DFT results

With DFT (PBE), we obtain for infinite-layer CoCaO2 [No. 123] (+1% uniaxial strain along [100]) a magnetic moment of 0.49 μB/atom.

Calculations on Co5PtFeMn [No. 47] with DFT (r2SCAN) yield a magnetic moment of 1.95 μB/atom.

With DFT (LDA), we obtain for Ge2VSbTe5 [No. 156] (-1.6% biaxial strain in the (0001) plane) a magnetic moment of 0.23 μB/atom.

With WC, we obtain for VMoS3Se [No. 156] (-2.4% biaxial strain in the (0001) plane) a magnetic moment of 0.03 μB/atom.

With DFT (r2SCAN), we obtain for hollandite-type MnO2 (spins alternating (001) planes) a magnetic moment of 0.00 μB/atom.

With DFT (PBE), we obtain for GdLaO2S [No. 156] (-3% uniaxial strain along [11-20]) a magnetic moment of 1.40 μB/atom.

Calculations on FeCoAl2 [Pmc21] with vdW-DF-cx yield a magnetic moment of 0.55 μB/atom.

With DFT (PBEsol), we obtain for Fe5Pt [No. 164] (on the lattice of PtCu5) a magnetic moment of 2.21 μB/atom.

Calculations on MnCd4Se5 [No. 160] with DFT (PBEsol) yield a magnetic moment of 0.50 μB/atom.

With PBE+U, we obtain for Mn4OF6 [No. 68] a magnetic moment of 0.00 μB/atom.

Calculations on CoBaOSe [No. 63] with DFT (PBEsol) yield a magnetic moment of 0.74 μB/atom.

With hybrid DFT (HSE06), we obtain for WRuO5 [No. 129] a magnetic moment of 0.10 μB/atom.